Computed values

According to HSEsol, Ba2SrZr3O9 (Pmm2) has a calculated band gap of 4.70 eV.

At the vdW-DF-C09 level, SrAuAs (P63/mmc) (+3% biaxial strain in the (10-10) plane, other dimensions held) (remark: without LO-TO splitting) shows a highest zone-center phonon of 159 cm-1.

At the DFT (PBEsol) level, wurtzite MgTe (P63mc) (started as wurtzite) shows a lattice constant a of 4.562 Å, a lattice constant c of 7.414 Å, a density of 3.775 g/cm³, a mean distance to the nearest neighbour of 2.788 Å and a shortest distance from Mg to another atom of 2.788 Å. Experimentally, MgTe (P63mc) has a = 4.54, c = 7.39 Å (wurtzite, 298 K) and a density of 3.85 g/cm³ (wurtzite).

At the DFT (PBE) level, ZrTi3Si2Ge2 (Pmmm) shows a volume of 16.3 Å³/atom.

According to PBE+D3, Al3Te4 (Fd-3m) has a density of states within about 0.4 eV of the Fermi level of 0.273 states/eV per atom.

According to SevenNet-0 (machine-learned potential), ordered Sn0.25Si0.75 (R3m) has a volume of 23.5 Å³/atom.

According to MACE-MPA-0 (machine-learned potential), ordered Hg1.5Zn1.5Ga (Amm2) has a volume of 20.8 Å³/atom.

According to GFN1-xTB (tight binding), zinc-blende AlP (F-43m) (on the lattice of GaP) has a longitudinal speed of sound in a polycrystal of 6.950 km/s, a transverse speed of sound in a polycrystal of 4.070 km/s and an elastic Debye temperature of 475.7 K. Measurements on unstrained AlP (F-43m) find a Debye temperature of 687 K (300 K).